Calculated properties

[PBEsol] aluminum [Fm-3m], Ir randomly substituted for Al, concentration of 12.0 per 100 host sites: rms displacement u_rms of atoms from their lattice sites = 0.13 Å, peak principal strain w.r.t. the perfect crystal of equal volume, any cell, error up to 2 percentage points = 0.6 %
[PBEsol] nickel monoaluminide [Pm-3m], W randomly substituted for Al, Al-site fraction 12%, overall site fraction 6.1/100: rms displacement u_rms of atoms from their lattice sites = 0.08 Å, peak principal strain w.r.t. the perfect crystal of equal volume, any cell, error up to 2 percentage points = 1.7 %
[PBEsol] nickel monosilicide [Pnma], W randomly substituted for Ni, Ni-site fraction 24%, overall site fraction 12.0/100 (remark: a cell changed shape, which a film might not allow): rms displacement u_rms of atoms from their lattice sites = 0.17 Å, peak principal strain w.r.t. the perfect crystal of equal volume, any cell, error up to 2 percentage points = 8.8 %
[PBEsol] ruthenium aluminide [Pm-3m], Ru randomly substituted for Al, 11.8 per 100 lattice sites, i.e. 24% of the Al sublattice, ferromagnetic initialization: rms displacement u_rms of atoms from their lattice sites = 0.11 Å, peak principal strain w.r.t. the perfect crystal of equal volume, any cell, error up to 2 percentage points = 0.4 %
[PBEsol] cobalt monosilicide [P213], Co randomly substituted for Si, 3.1 per 100 lattice sites, i.e. 6% of the Si sublattice, ferromagnetic initialization: rms displacement u_rms of atoms from their lattice sites = 0.06 Å, peak principal strain w.r.t. the perfect crystal of equal volume, any cell, error up to 2 percentage points = 0.4 %
[PBEsol] Ru [P63/mmc], randomly placed Ni atoms on Ru sites, 12.0 per 100 lattice sites: rms displacement u_rms of atoms from their lattice sites = 0.03 Å, peak principal strain w.r.t. the perfect crystal of equal volume, any cell, error up to 2 percentage points = 0.2 %
[PBEsol] Ru2Al3 [I4/mmm], randomly placed F atoms on Ru sites, 6.0 per 100 lattice sites, or 15% of the Ru sites (remark: many defects may have changed form on relaxing; not fully relaxed): rms displacement u_rms of atoms from their lattice sites = 0.36 Å, peak principal strain w.r.t. the perfect crystal of equal volume, any cell, error up to 2 percentage points = 0.5 %
[PBEsol] iridium [Fm-3m], Mg randomly substituted for Ir, concentration of 12.0 per 100 host sites: rms displacement u_rms of atoms from their lattice sites = 0.04 Å, peak principal strain w.r.t. the perfect crystal of equal volume, any cell, error up to 2 percentage points = 0.1 %
[PBEsol] TiAl [P4/mmm], randomly placed interstitial C atoms, 5.9 per 100 lattice sites: rms displacement u_rms of atoms from their lattice sites = 0.06 Å, peak principal strain w.r.t. the perfect crystal of equal volume, any cell, error up to 2 percentage points = 2.3 %, mean coordination number (CN) of an interstitial with Al atoms = 2, mean coordination number (CN) of an interstitial with Ti atoms = 4
[PBEsol] molybdenum [Im-3m], Zr randomly substituted for Mo, concentration of 12.0 per 100 host sites: rms displacement u_rms of atoms from their lattice sites = 0.06 Å, peak principal strain w.r.t. the perfect crystal of equal volume, any cell, error up to 2 percentage points = 0.1 %
[PBEsol] tungsten [Im-3m], Ar randomly substituted for W, concentration of 6.0 per 100 host sites: rms displacement u_rms of atoms from their lattice sites = 0.11 Å, peak principal strain w.r.t. the perfect crystal of equal volume, any cell, error up to 2 percentage points = 0.4 %
[PBEsol] Rh [Fm-3m], randomly placed Ag atoms on Rh sites, 12.0 per 100 lattice sites: rms displacement u_rms of atoms from their lattice sites = 0.05 Å, peak principal strain w.r.t. the perfect crystal of equal volume, any cell, error up to 2 percentage points = 0.1 %
[PBEsol] trinickel aluminide [Pm-3m], randomly located oxygen interstitial defects (O_i), c = 5.8/100 per lattice site, FM starting guess: rms displacement u_rms of atoms from their lattice sites = 0.10 Å, peak principal strain w.r.t. the perfect crystal of equal volume, any cell, error up to 2 percentage points = 0.3 %, mean coordination number (CN) of an interstitial with Al atoms = 2, mean coordination number (CN) of an interstitial with Ni atoms = 4